Calculated properties

1. amorphous In52Zn36Sn12 oxide: r2SCAN (remark: a learned potential made the glass) static dielectric constant 14.981
2. a-Nb-Ta-Ti-Te-O (cation ratio Nb:Ta:Ti:Te = 51:17:12:20): r2SCAN (remark: a learned potential made the glass) static dielectric constant 22.989
3. a-IGTO (Sn:Ga:In = 57:34:9): r2SCAN (remark: a learned potential made the glass) static dielectric constant 14.221
4. amorphous germanium-tellurium-selenium (34 at.% Ge, 34 at.% Te and 32 at.% Se): r2SCAN (remark: a learned potential made the glass) static dielectric constant 16.432
5. amorphous Si77Al16Ti7 oxide: r2SCAN (remark: a learned potential made the glass) static dielectric constant 4.312
6. amorphous Hf36Ta33Si31 oxide: r2SCAN (remark: a learned potential made the glass) static dielectric constant 11.493
7. amorphous Al53Ca29Si18 oxide: r2SCAN (remark: a learned potential made the glass) static dielectric constant 8.605
8. a-Sn-Zn-W-In-O (cation ratio Sn:Zn:W:In = 45:23:20:12): r2SCAN (remark: a learned potential made the glass) static dielectric constant 15.094
9. a-B-Zr-Y-O (cation ratio B:Zr:Y = 51:25:24): r2SCAN (remark: a learned potential made the glass) static dielectric constant 12.375
10. a-Hf-Ta-Sr-O (cation ratio Hf:Ta:Sr = 52:38:10): r2SCAN (remark: a learned potential made the glass) static dielectric constant 17.878
11. amorphous In40Al26Sn21Zn13 oxide: r2SCAN (remark: a learned potential made the glass) static dielectric constant 13.883
12. a-Zn-Si-O (cation ratio Zn:Si = 72:28): r2SCAN (remark: a learned potential made the glass) static dielectric constant 9.373